DFT results

Compound  Space group  Case  Functional  Electronic DOS in a window of about ±0.2 eV centered on the Fermi energy [states/eV per atom]  Near-E_F spin polarization [%]  Maximum atom-resolved spin moment [μB]
Pt₄Fe₂MoCu  P4/mmm, tetragonal  +1.5% biaxial strain parallel to (001), zero out-of-plane strain  vdW-DF-cx  0.683  -18.54  2.926